- XeF2 on the (101) face of low-cristobalite SiO2 bearing 4.9 single silanol groups per nm², coverage 0.61 per nm², intact: RPBE-D3//r2SCAN+rVV10 (remark: the same calculation in r2SCAN+rVV10 missed its lab check; at best metastable, as a reacted form is lower in r2SCAN+rVV10) E_slab+ads − E_slab − E_ads,free -0.44 eV
- HI adsorbed on amorphous Al2O3 with 7.2 OH per nm², coverage 0.90 per nm², intact: RPBE-D3//r2SCAN+rVV10 (remark: not checked against measurements; one small patch, and a learned potential made the glass; the surface is metastable, as it has a lower form; at best metastable, as a reacted form is lower in r2SCAN+rVV10) E_slab+ads − E_slab − E_ads,free -0.46 eV
- CH3 on hydroxylated monoclinic HfO2(-111) with 2.3 terminal and 2.3 bridging OH per nm², coverage 0.76 per nm², intact: ωB97M-V//r2SCAN+rVV10 (remark: not checked against measurements) E_slab+ads − E_slab − E_ads,free -0.51 eV
- HfCl4 adsorption on Si(100)-2×1 with a single H on each atom of every dimer, coverage 0.85 per nm², intact: HSE06-D3//r2SCAN+rVV10 (remark: not checked against measurements) E_slab+ads − E_slab − E_ads,free -0.69 eV
- AlCl/Mo(111) adsorption system: r2SCAN+rVV10//rev-vdW-DF2 (remark: the same calculation in rev-vdW-DF2 missed its lab check; some starts fell apart, so it may be short-lived) chemisorption or physisorption energy (negative if bound) -4.14 eV, energy of formation from Al(s), HCl(g) and H2(g) -3.37 eV
- CoCp2 adsorbed on TiN(111), with a full layer of NH in the places of the next N, coverage 1.08 per nm², intact: rev-vdW-DF2 (remark: not checked against measurements; an idealized termination) E_slab+ads − E_slab − E_ads,free -0.48 eV
- NH3 on the Si-terminated (021) facet of TiSi2 in the C49 structure (axis convention a < c < b): r2SCAN+rVV10//rev-vdW-DF2 (remark: the same calculation in rev-vdW-DF2 missed its lab check) chemisorption or physisorption energy (negative if bound) -0.81 eV
- Ru(acac)3 adsorbed on amorphous Si3N4 with 4.3 NH2 and 4.3 NH per nm², coverage 0.43 per nm², intact: ωB97M-V//r2SCAN+rVV10 (remark: not checked against measurements; one small patch, and a learned potential made the glass; the surface is metastable, as it has a lower form) E_slab+ads − E_slab − E_ads,free -1.30 eV